formula & space group & functional & result \\
\hline
CaAsSe3 & P21/c & r²SCAN+rVV10 & effective mass of conduction electrons along a direction inclined 22° to the reciprocal lattice vector a* 0.75 m₀; conduction-band effective mass along b 3.8 m₀; conduction-band effective mass along the [10−1] axis 5.8 m₀ \\
HgTlICl2 & P21/m & r²SCAN+rVV10 & electron effective mass at 10° from [10−1] 0.72 m₀; conduction-band effective mass along b 0.97 m₀; electron effective mass at 5° from [101] 1.0 m₀ \\
Bi6SiTe10 & R-3m & r²SCAN+rVV10 & ab-plane effective electron mass 0.30 m₀; electron effective mass along c 3.4 m₀ \\
Sr3InAs3 & Pnma & r²SCAN+rVV10 & conduction-band effective mass along b 0.14 m₀; me*[100] 0.51 m₀; electron effective mass along c 2.8 m₀ \\
C17H16N2S & P-1 & r²SCAN+rVV10 & electron effective mass at 6° from [01−1] 1.6 m₀; electron effective mass at 23° from [1−1−1] 27 m₀ \\
VUBa2O6 & R-3m & r²SCAN+U & ab-plane effective electron mass 2.9 m₀; electron effective mass along c 2.1 m₀ \\
Rb8As2Se & Immm & r²SCAN+rVV10 & me*[100] 0.20 m₀; electron effective mass along c 0.22 m₀; conduction-band effective mass along b 0.23 m₀ \\
Hg3GeS2F6 & C2/m & r2SCAN & conduction-band effective mass along b 0.53 m₀; effective mass of conduction electrons along a direction inclined 9° to the reciprocal lattice vector a* 0.58 m₀; me* (9° from [001]) 0.80 m₀ \\
PdMn2Cs4F12 & I41/amd & r²SCAN+U & ab-plane effective electron mass 1.3 m₀ \\
K2Ca2IrO6 & C2/m & r2SCAN & me*[100] 3.0 m₀ \\
InMnCl2F & P4/mmm & r²SCAN+U & ab-plane effective electron mass 0.40 m₀; electron effective mass along c 0.19 m₀ \\
Rb2VF4 & I4/mmm & r²SCAN+U & ab-plane effective electron mass 0.52 m₀; electron effective mass along c 0.55 m₀ \\